DFT results

A neutral yttrium vacancy defect in F6GaY (Fm-3m) (supercell size: 32 atoms) was studied in r2SCAN+rVV10, where its net magnetic moment of the simulation cell (spin only) equals 3 μB and its highest spin magnetic moment among all atomic sites equals 0.417 μB.
Within sX-LDA, a substitutional nitrogen impurity at the oxygen site (site 12 of 13) in O13Ta3V3 (Cm) (1-in-26 replacement) is found to have a net magnetic moment of the simulation cell (spin only) of 7 μB and a highest spin magnetic moment among all atomic sites of 1.947 μB.